{"compound": "O vacancy near the interface of SiO2 on Si3N4 (model 2)", "system": "4.2 Å from interface 1 in a-SiO2, coordinated by 2 Si", "method": "TASK", "remark": "one site in one model; a metastable level in HSE06; the same calculation in HSE06 missed its lab check", "+2/+1 trap level above the valence band edge of amorphous Si3N4 [eV]": 0.59}